Computed values

When the Mg-Ru-Ga compound Mg6RuGa2 (P-62m) is calculated with DFT-r2SCAN, the average atomic basin volume of magnesium from Bader analysis is 7.2 Å^3, the average atomic basin volume of ruthenium from Bader analysis is 46.6 Å^3 and the average atomic basin volume of gallium from Bader analysis is 38.9 Å^3. When the Ti-Nb-Fe compound Ti5NbFe4 (P4/mmm) is calculated with DFT-r2SCAN, the average imaginary part of the interband relative permittivity (800–2500 nm) is 34. When YRhB4 (yttrium rhodium boride) (I4/mmm) is calculated with DFT-r2SCAN, the E_f is -0.68 eV per atom. We ran DFT-r2SCAN on Pt2HfSi (Cmcm) and found that its volume per atom is 15.9 Å³/atom. We ran DFT-r2SCAN on Ni5Zn (Cmmm) (remark: metallic, and in good metals electrons carry most of the heat) and found that its Pugh's ductility index (B/G) is 2.25, its longitudinal sound velocity is 5.86 km s⁻¹, its shear-wave speed cs is 3.10 km s⁻¹, its Debye velocity is 3.46 km s⁻¹, its Debye temperature (ΘD) is 466 K and its minimum lattice thermal conductivity is 1.4 W m-1 K-1. We ran r2SCAN+U on CaCrSi2O6 (Pbca) and found that its average atomic basin volume of calcium from Bader analysis is 11.2 Å^3, its average atomic basin volume of chromium from Bader analysis is 12.2 Å^3, its average atomic basin volume of silicon from Bader analysis is 2.9 Å^3 and its average atomic basin volume of oxygen from Bader analysis is 15.8 Å^3. When Y6Pt2Te3Se (C2/m) is calculated with DFT-HSE06, the calculated band gap in the presence of spin-orbit coupling is 0.00 eV. We ran DFT-r2SCAN on SrPd7Sn2P2 (strontium palladium tin phosphide) (C2/m) and found that its nearest-neighbour Pd–P distance is 2.27 Å, its nearest-neighbour Pd–Sn distance is 2.62 Å and its nearest-neighbour Sr–Pd distance is 3.08 Å.